1. Pt2SnS6 (space group C2/m): r²SCAN+rVV10 highest phonon frequency ω_max 358 1/cm, first moment of the normalized phonon density of states 241 1/cm, equivalent Debye temperature for the first phonon frequency moment 463 K, widest phononic band gap 29 1/cm, zero-point energy (ZPE) 44.9 meV/atom, isochoric specific heat capacity (298 K) 0.282 kJ/(kg K)